Computed values

GW (G0W0@r²SCAN) run on Al2S3 (C2/m), (100) surface, 14.9 Å film finished: calculated VBM–CBM gap = 3.48 eV; vs observed: bulk Al2S3 (α, P61): band gap 4.1 eV (300 K)
MS-PBEl run on B5PAs3Sb (11-20) surface (R3m), 3.4 Å film finished: calculated VBM–CBM gap = 1.54 eV
LDA run on As2OSe2 (C2/m) finished: electron effective mass = 0.42 m0
DD-r²SCANH run on Cu2WO4 (P-1), Ca substituting for Cu (site 1 of 5), 1 in 8 finished: calculated gap between the highest occupied and lowest unoccupied levels = 1.155 eV, total spin moment per cell = 1 Bohr magnetons
v2-sregTM run on YPt2Si (Pnma) finished: calculated VBM–CBM gap = 0.00 eV
PET-OMat-S (machine-learned potential) run on MnCoB2 (Pmc2_1), neutral manganese-on-cobalt antisite defect, 32-atom cell, from the pure elements finished: ΔEf = -0.47 eV
TASK run on spinel zinc gallate (Fd-3m), rhodium at the zinc position, 1 in 4 finished: total spin moment per cell = 3.001 Bohr magnetons, largest on-site spin moment = 2.272 Bohr magnetons
HSE12 run on Ni4CuAl5 (P4/mmm), (110) surface, 8.2 Å film finished: calculated VBM–CBM gap = 0.00 eV